DFT results

titanium monocarbide (TiC) (space group Fm-3m), substitutional Nb impurity at the Ti site; optB86b-vdW on r2SCAN geometries (remark: not checked against measurements); Nb impurity formation energy, referenced to bulk Nb and bulk Ti 0.26 eV
vanadium aluminium carbide (V₂AlC) (space group P6₃/mmc), substitutional Ge impurity at the C site; RPBE on r2SCAN geometries (remark: not checked against measurements); Ge impurity formation energy, referenced to bulk Ge and diamond 4.84 eV